Simulation summary

[LAK] InAlN2 in P3m1, +1% biaxial strain in the (0001) plane, other dimensions held: orientationally averaged effective hole mass (harmonic average) = 0.529 mₑ, E_strain = 2.760 meV/atom, average in-plane stress (σxx + σyy)/2 (tensile > 0) = 3.725 GPa